Calculated properties

At the r²SCAN level, phosphorus on the silicon site complexed with a hydrogen interstitial defect in beta-silicon nitride (M_tot = 1 μ_B at q = -1, M_tot = 0 μ_B at q = -2) (remark: it has rearranged away from the named sites; one charge is never the lowest (negative U); from an extrapolated curve; such barriers missed their lab check, and real ones can be far lower) shows a classical h⁺ capture barrier (CCD curve crossing, q_initial = -2) of 1.85 eV. According to RPA@PBEsol//r2SCAN+rVV10, H2S adsorbed on Br-terminated Si(100)-(2×1) with one Br per dimer atom (not dissociated, surface concentration 0.85E14 cm-2) (remark: not checked against measurements) has an E_slab+ads − E_slab − E_ads,free of -0.14 eV. According to r²SCAN, an In atom (bonded to 6 O at 2.14 to 2.27 Å) in amorphous InGaZnO_x (In/Ga/Zn molar ratio 3/1/2) (melt-quench model no. 1, without defects) (remark: such values missed their lab check, which had only other elements; a learned potential made the glass) has a quadrupole coupling constant C_Q of ¹¹⁵In of 113 MHz and an electric field gradient asymmetry parameter of 0.48. At the r2SCAN + T-matrix and Boltzmann transport level, sodium on the hafnium site in monoclinic hafnium oxide (-3 charge state, 1 × 10²⁰ defects per cm³, excluding phonon scattering by free carriers) (remark: this method missed its lab check on dopants that give free carriers; the defect's scattering is probably a little low; the host's anharmonic force constants fit less well than usual) shows a defect contribution to the mean phonon scattering rate at 1.5 THz of 6.4 ns⁻¹, a defect contribution to the mean phonon scattering rate at 2 THz of 20 ns⁻¹, a defect contribution to the mean phonon scattering rate at 3 THz of 70 ns⁻¹, a defect contribution to the mean phonon scattering rate at 4 THz of 88 ns⁻¹, a defect contribution to the mean phonon scattering rate at 6 THz of 110 ns⁻¹ and a defect contribution to the mean phonon scattering rate at 8 THz of 120 ns⁻¹. At the r2SCAN+rVV10 level, the clean AlN(10-10) surface after uptake of 13.0 Cl atoms/nm² (surface unit cell of 0.93 nm²) (remark: a rebuilt layer, which a real surface needn't reach) shows a highest occupied energy level in the top half of the slab with respect to vacuum of -7.50 eV and a LUMO level of the upper half of the slab relative to vacuum of -4.70 eV. According to PBE0-D3(BJ)//ωB97X-D3(BJ), gaseous MoBr5 (name: molybdenum pentabromide) (remark: not checked against measurements) has a first vertical ionization energy of 8.77 eV, a vertical electron affinity of 3.45 eV, an EA_ad of 4.12 eV and a first VDE of the corresponding monoanion of 4.13 eV. At the r2SCAN-D4//ωB97X-D3(BJ) level, the reaction HfF4(AsH3)(g) + e⁻ → HfF4(g) + AsH3⁺(g) + 2e⁻ (remark: not checked against measurements) shows an E_th (thermochemical, 0 K) of 10.02 eV. According to r²SCAN, an O atom (bonded to 2 Ga and 2 Zn; 2.83 Å from the defect) at interstitial H (charge -1; as H on metal; nearest metals Zn at 1.7 Å, Ga at 1.8 Å, Zn at 2.7 Å, Ga at 2.9 Å and Zn at 3.0 Å) in a-InGaZnO4 (remark: such values missed their lab check; a learned potential made the glass; usually not the lowest form at this charge) has a ¹⁷O QCC (C_Q) of 4.25 MHz and an electric field gradient asymmetry parameter of 0.31. According to HSE06 + transition-state theory with a kT/h prefactor, Si dangling-bond defect of the Si_2O≡Si type near the interface of HfO2 on Si(001) (0.6 Å into the Si from interface 2, the lower (001) face of Si against HfO2, total charge +1, reaction: Si-H + H in a bond of the channel → bare Si + H2) (remark: one path at one site in one model; this method missed its lab check) has a log10 of the forward rate constant (s⁻¹) from the ZPE-corrected barrier at 125 °C of 0.3, a log10 of the forward rate constant (s⁻¹) from the ZPE-corrected barrier at 400 °C of 5.7, a zero-point-corrected log10 of the reverse reaction rate in s⁻¹ at 125 °C of 3.9 and a zero-point-corrected log10 of the reverse reaction rate in s⁻¹ at 400 °C of 7.8. At the B3LYP-D4/C-PCM with no outer waters level, aqueous [GeCl6]²⁻ (octahedral, singlet) shows a largest harmonic wavenumber of 287 cm⁻¹. According to r2SCAN on HSE06 geometries, a nitrogen vacancy complexed with a hydrogen interstitial defect in wurtzite gallium nitride (charge +1, spin 1/2, about Cs symmetry, nucleus: N with 4 Ga at 1.90 to 1.96 Å, 3.89 Å from the atom with the most spin, mean of 2 alike) (remark: this charge is never the stable one; in a test radical the isotropic part was over 25% off the all-electron value) has a ¹⁴N Fermi contact hyperfine constant of 3.93 MHz and a nitrogen-14 anisotropic hyperfine parameter (A∥ − a)/2 of 0.37 MHz. According to r2SCAN-D4//ωB97X-D3(BJ), gaseous Ru(CO)(PMe3) (name: carbonyl(trimethylphosphine)ruthenium) (remark: a ground state's spin is unsure) has a singlet–triplet electronic energy gap (E_T − E_S) of 0.24 eV. At the r2SCAN+rVV10//rev-vdW-DF2 level, Pd3P (Pnma) (remark: not checked against measurements; counts from a falsely ferromagnetic state of an element) shows a ΔH_f(298 K) from Pd(s) and P(s, black), harmonic approximation of -0.512 eV per atom. At the r2SCAN + dilute-defect thermodynamics level, cubic nickel monoaluminide (NiAl) (Pm-3m) (Al excess of 0.2 at.%) (remark: this method missed its lab check on diffusion in compounds; a lower path may exist) shows a total effective activation energy for diffusion by vacancy pairs (divacancies) at 300 °C, formation plus migration of 3.44 eV and an Arrhenius activation energy of diffusion by Al interstitials at 300 °C, including defect formation and migration of 5.34 eV. At the rev-vdW-DF2 level, the ligand-dissociation step Ru(CH2C(CH)CH2)* ⟶ Ru* + CH2C(CH)CH2* at the Ru(10-11) surface (remark: this method missed its lab check; the saddle is mainly another motion than the bond's breaking) shows an energy barrier for the surface reaction from the adsorbed initial state of 0.84 eV. According to HSE06 ΔSCF on r2SCAN+rVV10 geometries, a Cl atom (bonded to Ti of the surface) of the adsorbed product of the step MoO2Cl* → MoO2* + Cl* (earlier: MoO2Cl2 dissociates at its bond to Cl) on bare anatase TiO2(101) (coverage 0.86 per nm²) (remark: not checked against measurements; the product may have lower forms) has a ΔE_B(Cl 2p3/2) relative to Mo-bonded Cl in MoO2Cl2 gas of -3.45 eV.